DFT results

With MEAM (force field), we obtain for L12 Ni3Pt (Pm-3m) (ε_biax = +1.5% in the (001) plane) a lowest optical phonon at the zone centre (negative if imaginary) of 152.4 cm⁻¹.

Calculations on rhombohedral RhLiNa2Cl6 (R3) with r²SCAN yield a lowest optical phonon at the zone centre (negative if imaginary) of 67.22 cm⁻¹.

Calculations on Ti2NbZn (I4/mmm) with PET-OMat-S (machine-learned potential) yield a lowest optical phonon at the zone centre (negative if imaginary) of 165.2 cm⁻¹.

Calculations on cubic cuprous oxide (Pn-3m) (under uniaxial strain of +1.5% in the [110] direction) with GGA-PBEsol yield a lowest optical phonon at the zone centre (negative if imaginary) of 66.70 cm⁻¹.

With MACE-MPA-0 (machine-learned potential), we obtain for orthorhombic Th2HgMgN4 (Pmm2) a lowest optical phonon at the zone centre (negative if imaginary) of -39.61 cm⁻¹.

With PET-OMat-S (machine-learned potential), we obtain for PdO2F (C2221) a lowest optical phonon at the zone centre (negative if imaginary) of 93.79 cm⁻¹.

With HSE, we obtain for tetragonal ZnPtIrTa (I-4m2) a lowest optical phonon at the zone centre (negative if imaginary) of 123.0 cm⁻¹.

Calculations on rhombohedral InB4NAs4 (R3m) (ε_biax = +1.2% in the (10-10) plane) with r²SCAN yield a lowest optical phonon at the zone centre (negative if imaginary) of 67.09 cm⁻¹.

With SevenNet-0 (machine-learned potential), we obtain for D019 MoRh3 (P63/mmc) a lowest optical phonon at the zone centre (negative if imaginary) of 81.18 cm⁻¹.

With r²SCAN, we obtain for tetragonal rubidium hexabromostannate (I4/m) a lowest optical phonon at the zone centre (negative if imaginary) of 16.12 cm⁻¹, a mean electronic relative permittivity of 3.211 and a long-wavelength refractive index (mean over directions) of 1.792.

Calculations on orthorhombic Sn2Cu2NiAg3 (Amm2) with GGA-PBEsol yield a lowest optical phonon at the zone centre (negative if imaginary) of 57.63 cm⁻¹.

With PBEsol+SOC, we obtain for rhombohedral NaICl6 (R-3) a lowest optical phonon at the zone centre (negative if imaginary) of 64.18 cm⁻¹.

Calculations on monoclinic Ca2O2Cl3 (C2/m) with GGA-PBEsol yield a lowest optical phonon at the zone centre (negative if imaginary) of 84.09 cm⁻¹.

With rVV10, we obtain for trigonal Mo3TiS6Te2 (P3m1) (ε_biax = -1.5% in the (0001) plane) a lowest optical phonon at the zone centre (negative if imaginary) of 16.37 cm⁻¹.

With r²SCAN, we obtain for triclinic ScSnRbF6 (P1) (remark: doubtful) a lowest optical phonon at the zone centre (negative if imaginary) of 54.20 cm⁻¹, a mean electronic relative permittivity of 2.454 and a long-wavelength refractive index (mean over directions) of 1.567.

Calculations on monoclinic molybdenum diphosphide (C2/m) with HSE yield a lowest optical phonon at the zone centre (negative if imaginary) of 193.7 cm⁻¹.